DFT results

C4H6N4O3S2 (space group P-1), at 2 GPa; HSE06+D3; calculated band gap 4.4 eV
Cs4KCuO2Te (space group P4/mmm); DFT-HSE06 (remark: doubtful); harmonic average of the effective mass of holes over crystal directions 1.949 m_e
Co8NiIr (space group P3m1); PET-OMat-S (machine-learned potential); elastic tensor component C44 84.01 GPa; Poisson's ratio (Voigt–Reuss–Hill average) 0.263; longitudinal wave velocity of the polycrystalline aggregate 5.457 km/s; S-wave velocity of the polycrystalline material 3.093 km/s; θ_D from elastic constants 455.2 K
Ir₂Te (space group P6₃/mmc); DFT-r2SCAN; ρ 15.23 g cm⁻³; mean nearest-neighbor separation 2.667 Å; cell parameter a 4.035 Å; lattice constant c 7.922 Å; average distance from the Ir site to its 7 nearest neighbors 2.674 Å
Ti₃Ni₂Al (space group P4/mmm); vdW-DF-cx; DOS near E_F (about ±0.2 eV) 1.108 states/eV per atom
ordered ZnSe₀.₅Te₀.₅ (space group R3m), R3m configuration, 38% heteroatomic pairs; PET-OMat-S (machine-learned potential); energy per atom referenced to the R3m-ordered phase with 25% unlike pairs 0.649 meV/atom
CSe₂ (space group P4₂/mnm), P = 2 GPa; HSE06+D3; calculated min. direct gap 2.573 eV
Y₂Zr₂S₇ (space group C2/m); MACE-MPA-0 (machine-learned potential); E_form -1.6 eV atom⁻¹
VSi₂C₃ (space group Cm); MN15-L; DOS near E_F (about ±0.4 eV) 0.203 states/eV per atom; spin polarisation in the vicinity of the Fermi level 99.97 %; maximum local spin moment 1.046 μ_B
Y3SiC (space group Pm-3m); DFT-r2SCAN; ρ 4.621 g cm⁻³; mean nearest-neighbor separation 2.596 Å; cell parameter a 4.795 Å; average distance from the Si site to its 12 nearest neighbors 3.391 Å
Ti5Mo4Ni (space group P4/mmm); EAM (force field) (remark: without LO-TO splitting); highest phonon wavenumber at q = 0 (without LO–TO splitting) 260 cm-1
Cu2Al2Se3Te (space group Pm); HSE06+D3(BJ) (remark: doubtful); calculated min. direct gap 0.632 eV